We ran HSE06 on the complex formed by carbon substituting for boron and magnesium substituting for boron in hexagonal boron nitride (at the measured lattice, charge +1, spin 1/2, about C1 symmetry, nucleus: Mg with 4 N at 1.94 to 2.14 Å, part of the defect, 1.97 Å from the atom with the most spin) (remark: the isotropic part lacks core polarization) and found that its principal value of A(²⁵Mg) with the lowest magnitude is 7.03 MHz, its ²⁵Mg A-tensor eigenvalue ranked second by absolute value is 9.07 MHz and its largest-magnitude principal value of the ²⁵Mg hyperfine tensor is 9.53 MHz.